formula  symmetry  method  centroid of the occupied rhodium d states [eV]
Ta2MoRh  Fm-3m  r2SCAN meta-GGA  -3.90